Computed values

Compound & Symmetry & Case & Method & Remark & E_f [eV] \\
\hline
WVS₃Se & P3m1 & neutral vanadium monovacancy, 24-atom host supercell, chemical potentials taken from the elemental phases & PBE+D3(BJ) & - & 5.39 \\
Mg₂SSe & C2/m & neutral S monovacancy, in-plane biaxial strain of -2.4%, (112̄0) orientation (pseudocubic {110}), 72-atom simulation cell, elemental phases as reference & DFT-PBEsol & - & 4.12 \\
In₂PAs & R3m & neutral As-on-In antisite (next to 1 As and 3 P), 28-atom host supercell, chemical potentials taken from the elemental phases & DFT-PBE & doubtful & 1.59 \\
Pt₅Ni₃Ge₂Si₆ & Pm & neutral Ni monovacancy (site 2 of 3), 32-atom host supercell, chemical potentials taken from the elemental phases & DFT-PBE & - & 1.44 \\
BN & Cmc2₁ & neutral N monovacancy, (101̄0) biaxial strain ε = -3%, 32-atom cell, N-rich limit & PET-OMat-S (machine-learned potential) & - & 5.16 \\
BeBr₂ & Ibam & neutral Be monovacancy, 30-atom host supercell, Be-rich regime & PET-OMat-S+D3(BJ) (machine-learned potential) & - & 4.26 \\
SiO₂ & P1 & neutral O monovacancy (site 3 of 8), 24-atom host supercell, O-rich regime & DFT-PBEsol & - & 5.68 \\
Ga₅Al₃N₈ & P3m1 & neutral Ga monovacancy (site 5 of 5), 48-atom host supercell, chemical potentials taken from the elemental phases & DFT-PBE & - & 7.02 \\
SnSi₄C₅ & P3m1 & neutral Si monovacancy (site 2 of 4), 40-atom host supercell, chemical potentials taken from the elemental phases & DFT (LDA) & doubtful: it includes the strain energy of another functional's geometry & 7.24 \\
Ga3AlAs4 & Pmm2 & neutral As vacancy (next to 4 Ga), 32-atom cell, from the pure elements & DFT-PBEsol & - & 3.38 \\
MgS & P6₃mc & neutral Mg self-interstitial, 64-atom host supercell, S-rich regime & PET-OMat-S (machine-learned potential) & - & 5.41 \\
Cu₂ZnPbS₄ & I4̄ & neutral Zn monovacancy, 32-atom host supercell, chemical potentials taken from the elemental phases & DFT (LDA) & doubtful: it includes the strain energy of another functional's geometry & 2.59 \\
NbWS₄ & P6̄m2 & neutral W monovacancy, 24-atom host supercell, chemical potentials taken from the elemental phases & optB88-vdW & doubtful: it includes the strain energy of another functional's geometry & 5.78 \\
SnGe₃Si₂N₈ & R3m & neutral N monovacancy (next to 3 Ge and 1 Sn), 28-atom host supercell, chemical potentials taken from the elemental phases & DFT-PBEsol & - & 1.71 \\
Si₂GeSn & P3m1 & neutral H interstitial, 36-atom host supercell, chemical potentials taken from the elemental phases & DFT-PBE & - & 1.05 \\
LaGdH6 & R-3m & neutral Gd vacancy, 32-atom cell, from the pure elements & DFT-PBE & - & 6.36 \\
BaGa4Se7 & Pc & neutral Se vacancy (site 4 of 7), 24-atom cell, from the pure elements & MACE-MPA-0 (machine-learned potential) & - & 2.61 \\
Ge₇Si & R3 & neutral Ge monovacancy (site 2 of 3), 32-atom host supercell, Ge-rich regime & DFT-PBE & doubtful: it includes the strain energy of another functional's geometry & 0.45 \\
Ge2SiN4 & Cc & neutral Ge-on-Si antisite, 28-atom cell, from the pure elements & DFT (LDA) & doubtful: it includes the strain energy of another functional's geometry & 2.00 \\
GaAlPSb & R3m & neutral P monovacancy, 28-atom host supercell, chemical potentials taken from the elemental phases & RPBE & doubtful: it includes the strain energy of another functional's geometry & 2.55 \\
1T'-TaTe2 & C2/m & neutral Te vacancy (site 1 of 3), 27-atom cell, Te-rich & DFT-PBE & doubtful: it includes the strain energy of another functional's geometry & 2.08 \\
HfZr₂TiO₈ & I4̄ & neutral Zr monovacancy (4-fold site), 24-atom host supercell, chemical potentials taken from the elemental phases & DFT-PBEsol & - & 16.50 \\
Hf₄ZrCN₄ & Cm & neutral N monovacancy (site 3 of 4), 30-atom host supercell, chemical potentials taken from the elemental phases & DFT-PBEsol & - & 3.53 \\
Li₂MnF₄ & Cmmm & neutral F monovacancy (4-fold site), 28-atom host supercell, chemical potentials taken from the elemental phases & DFT-PBEsol & - & 5.51 \\
Mg5ZnO6 & P-6m2 & neutral O vacancy (site 2 of 4), 36-atom cell, from the pure elements & DFT-r2SCAN & - & 7.02 \\
Ge₁₁Si & P1 & neutral Li interstitial, 36-atom host supercell, Si-rich regime & PET-OMAD-S (machine-learned potential) & - & -0.19 \\
HfNBr & Pmmn & neutral Hf monovacancy, 24-atom host supercell, chemical potentials taken from the elemental phases & SevenNet-l3i5 (machine-learned potential) & doubtful: it includes the strain energy of another functional's geometry & 10.52 \\
Ta₄Zn₅ & I4/mmm & neutral Ta-on-Zn antisite (14-fold site), 27-atom host supercell, Ta-rich regime & DFT-PBE & - & 0.84 \\
Mg14MoGa & Amm2 & neutral H interstitial, 32-atom cell, from the pure elements & PET-OMAD-S (machine-learned potential) & - & -0.46 \\
CdSnSb₂ & R3m & neutral Sb monovacancy (next to 1 Cd and 3 Sn), 28-atom host supercell, chemical potentials taken from the elemental phases & DFT-PBE & doubtful: it includes the strain energy of another functional's geometry & 0.79 \\
AlB2-type TiB₂ & - & neutral B monovacancy, 24-atom host supercell, Ti-rich regime & MACE-MPA-0 (machine-learned potential) & - & 1.18 \\
Ga5AlAs6 & P3m1 & neutral Al vacancy, 48-atom cell, from the pure elements & DFT-PBEsol & - & 3.46 \\